First-principles data

NiCuMg (#156), on the lattice of NiCuIn by DFT (r2SCAN) → density of electronic states g(E) within roughly 0.2 eV on either side of the Fermi level 0.589 states/eV per atom